{"formula": "(105) tetragonal CsPb2Cl5 surface", "xc": "r²SCAN+rVV10", "surface energy per unit area [J m⁻²]": 0.31}